Calculated properties

## (1 1 1) LiGa3 surface (Pm-3m), slab thickness = 9.3 Å
DFT (PBE) results
remark: doubtful
density of electronic states g(E) within roughly 0.2 eV on either side of the Fermi level: 0.382 states/eV per atom

## (0 0 1) rock salt scandium monophosphide surface, slab thickness = 5.3 Å
vdW-DF-cx results
remark: doubtful
density of electronic states g(E) within roughly 0.2 eV on either side of the Fermi level: 0.073 states/eV per atom

## Pt2GeSi (P21/m), (010) surface, 3.7 Å film
DFT (LDA) results
density of electronic states g(E) within roughly 0.2 eV on either side of the Fermi level: 0.629 states/eV per atom

## (1 0 0) MgAg3 surface (I4/mmm), slab thickness = 10.2 Å
DFT (PBE) results
density of electronic states g(E) within roughly 0.2 eV on either side of the Fermi level: 0.389 states/eV per atom

## Sc4COCl4 (P2/m)
DFT (LDA) results
density of electronic states g(E) within roughly 0.2 eV on either side of the Fermi level: 0.278 states/eV per atom

## (0 0 1) Fe2CoPd surface (Cmcm), slab thickness = 4.0 Å
DFT (PBEsol) results
density of electronic states g(E) within roughly 0.2 eV on either side of the Fermi level: 0.948 states/eV per atom
spin polarization around the Fermi energy: -63.26 %
maximum atom-resolved spin moment: 2.984 μB

## (1 0 0) GaAl2N2As surface (I-4m2), slab thickness = 10.1 Å
DFT (r2SCAN) results
density of electronic states g(E) within roughly 0.2 eV on either side of the Fermi level: 0.100 states/eV per atom

## (1 1 1) fcc palladium surface, slab thickness = 11.2 Å
DFT (PBEsol) results
density of electronic states g(E) within roughly 0.2 eV on either side of the Fermi level: 2.205 states/eV per atom

## Fe2P-type Pt2Ge
DFT (PBE) results
density of electronic states g(E) within roughly 0.2 eV on either side of the Fermi level: 0.241 states/eV per atom

## (1 1 0) TiTaO4 surface (I41md), slab thickness = 4.7 Å
PW91 results
density of electronic states g(E) within roughly 0.2 eV on either side of the Fermi level: 0.409 states/eV per atom
spin polarization around the Fermi energy: 92.48 %
maximum atom-resolved spin moment: 0.663 μB

## (0 1 0) TiTaAl4 surface (Amm2), slab thickness = 7.9 Å
optB88-vdW results
density of electronic states g(E) within roughly 0.2 eV on either side of the Fermi level: 0.523 states/eV per atom

## ZrPt, film, in (001) orientation,, ~8 Å thick, outermost Pt replaced by Al
DFT (LDA) results
density of electronic states g(E) within roughly 0.2 eV on either side of the Fermi level: 0.947 states/eV per atom

## L12 AlFe3 (Pm-3m)
r2SCAN+rVV10 results
density of electronic states g(E) within roughly 0.2 eV on either side of the Fermi level: 0.352 states/eV per atom
mean magnitude of the group velocity on the Fermi surface: 3.712 10⁵ m/s
spin polarization around the Fermi energy: -49.20 %
maximum atom-resolved spin moment: 2.500 μB
observed: AlFe3 (Fm-3m): ordered moment = 1.46 μB (for Fe, Fe II site, average)

## Ni3Sn (Pmmn), (100) surface, 10.5 Å film
DFT (LDA) results
remark: doubtful
density of electronic states g(E) within roughly 0.2 eV on either side of the Fermi level: 0.902 states/eV per atom

## Cr3Se4 (C2/m)
DFT (r2SCAN) results
density of electronic states g(E) within roughly 0.2 eV on either side of the Fermi level: 0.245 states/eV per atom
spin polarization around the Fermi energy: 97.93 %
maximum atom-resolved spin moment: 3.494 μB
observed: ordered moment = 4 μB (for Cr, 4.2 K, Cr I site)

## (1 0 0) HfWTe8 surface (P422), slab thickness = 6.6 Å
RPBE results
density of electronic states g(E) within roughly 0.2 eV on either side of the Fermi level: 0.726 states/eV per atom

## (0 1 0) NbMo surface (Cmmm), slab thickness = 4.6 Å
DFT (PBE) results
density of electronic states g(E) within roughly 0.2 eV on either side of the Fermi level: 1.320 states/eV per atom

## TiS2 (P-3m1), sheet, 2 layers
LDA (VWN) results
remark: doubtful
density of electronic states g(E) within roughly 0.2 eV on either side of the Fermi level: 0.163 states/eV per atom

## (1 1 0) cubic tantalum monocarbide surface, slab thickness = 9.5 Å
DFT (PBEsol) results
density of electronic states g(E) within roughly 0.2 eV on either side of the Fermi level: 0.381 states/eV per atom

## (1 1 1) La3Mg surface (Pm-3m), slab thickness = 14.5 Å
DFT (PBEsol) results
remark: doubtful
density of electronic states g(E) within roughly 0.2 eV on either side of the Fermi level: 1.397 states/eV per atom

## (1 0 1) C16 Zr2Fe surface, slab thickness = 10.4 Å
BLYP results
density of electronic states g(E) within roughly 0.2 eV on either side of the Fermi level: 1.242 states/eV per atom

## FePTe3 (C2/m), freestanding sheet, 2-layer
optB86b-vdW results
remark: doubtful
density of electronic states g(E) within roughly 0.2 eV on either side of the Fermi level: 0.588 states/eV per atom

## (1 0 0) NbMo2 surface (Fmmm), slab thickness = 4.8 Å
DFT (PBEsol) results
density of electronic states g(E) within roughly 0.2 eV on either side of the Fermi level: 1.349 states/eV per atom

## GaSbTe3 (R3m), freestanding sheet, 3-layer
PBEsol+D3(BJ) results
remark: doubtful
density of electronic states g(E) within roughly 0.2 eV on either side of the Fermi level: 0.320 states/eV per atom